DFT results

[r2SCAN ΔSCF on r2SCAN+rVV10 geometries] low-cristobalite SiO2 (101) facet terminated by single silanols at 4.9/nm², C atom (in a molecule with no bond to the surface; bonded to 2 H, C and Ru; one of 2 alike) of intact adsorbed (2,4-dimethylpentadienyl)(ethylcyclopentadienyl)ruthenium, areal coverage of 0.61 per square nanometer (remark: not checked against measurements): core-level C 1s binding-energy shift (relative to C bonded to 2 H, C and Ru in gaseous Ru(EtCp)(dmpd)) = 0.11 eV, initial-state part of the C 1s shift (relative to C bonded to 2 H, C and Ru in gaseous Ru(EtCp)(dmpd)) = 0.77 eV, final-state (screening) part of the C 1s shift (relative to C bonded to 2 H, C and Ru in gaseous Ru(EtCp)(dmpd)) = -0.66 eV